Calculated properties

gaseous SiCl3(NiPr2), name: trichloro(diisopropylamino)silane by G0W0@ωB97X-D3(BJ)//ωB97X-D3(BJ) (remark: not checked against measurements) -> binding energy of occupied level 20 counted down from the HOMO, degenerate levels counted once 20.3 eV, binding energy of occupied level 21 counted down from the HOMO, degenerate levels counted once 22.6 eV, binding energy of occupied level 22 counted down from the HOMO, degenerate levels counted once 23.8 eV, binding energy of occupied level 23 counted down from the HOMO, degenerate levels counted once 25.1 eV, binding energy of occupied level 24 counted down from the HOMO, degenerate levels counted once 25.2 eV, binding energy of occupied level 25 counted down from the HOMO, degenerate levels counted once 26.1 eV